First-principles data

| formula | space group | case | method | remark | result |
|---|---|---|---|---|---|
| trigonal VWCN | P3m1 | - | LDA | doubtful: it includes the strain energy of another functional's geometry | formation energy -0.59 eV atom⁻¹ |
| tetragonal TiMnPtZn | I-4m2 | - | OFR2 | doubtful: it includes the strain energy of another functional's geometry | formation energy -0.45 eV atom⁻¹ |
| CaWO4 | I41/a | +3% biaxial strain in the (100) plane, other dimensions held | HSE06 | - | calculated minimum direct energy gap 5.596 eV |
| tetragonal ordered MnSn0.5Ge0.5 | I4mm | +2% (001) biaxial strain | HISS | doubtful: the cells may be in different spin or electronic states, so their differences needn't come from the stated change | DOS within ~0.2 eV of E_F 0.147 states/eV per atom; strain energy -23.86 meV/atom; average in-plane stress (tensile positive) 2.311 GPa |
| hexagonal NbS | P-6m2 | - | optB88-vdW | - | DOS within ~0.2 eV of E_F 0.651 states/eV per atom; ⟨v_F⟩ 5.439 10⁵ m/s |
| orthorhombic Ag3VSe4 | Ima2 | - | r2SCAN | doubtful: it includes the strain energy of another functional's geometry | energy difference ΔE with respect to the P-43m ordered configuration 138.7 meV/atom |
| FeCoPd4Ni10 | C2/m | - | BEEF-vdW | - | DOS within ~0.4 eV of E_F 1.223 states/eV per atom; spin polarization P close to the Fermi level -57.68 %; largest single-site spin moment (m_max) 2.745 Bohr magnetons |
| cubic In3AlO | Pm-3m | - | r2SCAN | - | volume per atom 21.2 A^3/atom |